DFT results

Q: What does DD-PBE0 on HSE06 geometries give for a C_{i}-F_{i} pair in elemental silicon-I (charge 0, spin 1/2, about Cs symmetry, nucleus: Si with 4 Si at 2.32 to 2.36 Å, 3.29 Å from the atom with the most spin, mean of 2 alike) (remark: sensitive to the k-mesh)?
A: The Voronoi spin population of the atom is 0.034 electrons.